DFT results

rhombohedral K2AlTlI6 (No. 146) by HISS -> theoretical energy gap 2.91 eV
cubic Cs2RbAlF6 (No. 225) by vdW-DF -> V/N 19.6 A^3/atom
Cd2MgCaSe4 (P2/m) by r2SCAN meta-GGA (remark: doubtful) -> mean high-frequency relative permittivity 7.094, polarization-averaged long-wavelength refractive index 2.663
tetragonal Ta2WC2Si (No. 107) by r2SCAN meta-GGA -> V/N 13.4 A^3/atom
rhombohedral Sn3NO4F3 (No. 146), at 2.5 GPa by HISS (remark: without LO-TO splitting) -> highest-frequency Γ mode without LO–TO splitting 1499 cm-1
rhombohedral ZrNbC2 (No. 160) by HSE12s+SOC -> near-Fermi-level density of states (DOS, window half-width ≈ 0.2 eV) 0.442 states/eV per atom, average Fermi velocity 3.557 10⁵ m/s
orthorhombic Pb3SnSe4 (No. 65) by TM -> V/N 28.3 A^3/atom
trigonal Al3PAsSb (No. 156), +0.8% biaxial strain in the (11-20) plane by AM05 -> theoretical energy gap 0.45 eV
orthorhombic Ti3MoC2N2 (No. 65) by AM05 -> V/N 9.6 A^3/atom
Mg2Sn3PbAs4 (Pm) by DFT (PBEsol) -> near-Fermi-level density of states (DOS, window half-width ≈ 0.4 eV) 0.279 states/eV per atom, highest Γ-point phonon frequency of the simulation cell 202.8 cm-1, formation energy referenced to the R-3m phases of MgSn2As2 and MgPb2As2 4.128 meV/atom
triclinic Pd2AlGaTe8 (No. 2) by PET-OMat-S (machine-learned potential) -> heat of formation -0.28 eV atom⁻¹
rhombohedral BaSrTe2 (No. 160) by rev-vdW-DF2 -> harmonic mean of the directional hole effective masses 0.366 m₀
trigonal W4S5Se3 (No. 156) by rVV10 (remark: without LO-TO splitting) -> highest-frequency Γ mode without LO–TO splitting 409 cm-1
orthorhombic NbPd (No. 51) by r²SCAN+SOC -> near-Fermi-level density of states (DOS, window half-width ≈ 0.2 eV) 0.939 states/eV per atom, average Fermi velocity 3.804 10⁵ m/s
hexagonal Zr3CoNi2Ga3 (No. 189) by HSE06 hybrid DFT -> near-Fermi-level density of states (DOS, window half-width ≈ 0.2 eV) 0.380 states/eV per atom
tetragonal NbCoPdSi2 (No. 119) by HSE06 hybrid DFT -> total magnetic moment per atom 0.41 μB per atom
monoclinic Sb3GaS4Te2 (No. 8) by rVV10 -> heat of formation -0.32 eV atom⁻¹
tetragonal Cu2HgPbS4 (No. 121), at 2 GPa by r2SCAN meta-GGA -> relative change in volume ΔV/V_0 -2.825 %
Hg4Te3Se (P-43m) by optB88-vdW -> heat of formation -0.16 eV atom⁻¹
trigonal In7Sn2 (No. 162), +1.6% biaxial strain in the (11-20) plane by r²SCAN+SOC -> near-Fermi-level density of states (DOS, window half-width ≈ 0.2 eV) 0.437 states/eV per atom, strain-induced change in total energy 2.892 meV/atom, direction-averaged in-plane stress σ_ip (positive for tension) 1.180 GPa
tetragonal ScAg2GaS4 (No. 82) by HSE12s -> V/N 23.2 A^3/atom
monoclinic CaTlInBr3Cl (No. 8) by optPBE-vdW (remark: doubtful) -> harmonic mean of the directional hole effective masses 1.678 m₀
rhombohedral CS2 (No. 167), at 2 GPa by HSE06+D3(BJ) -> theoretical lowest direct bandgap 3.380 eV
Pb3SeTe2 (Immm) by r2SCAN meta-GGA -> lattice parameter along the a axis 4.531 angstrom, unit-cell parameter b 6.435 angstrom, c 13.61 angstrom, volumetric mass density 8.001 g/cm³, mean nearest-neighbour (NN) spacing 3.163 angstrom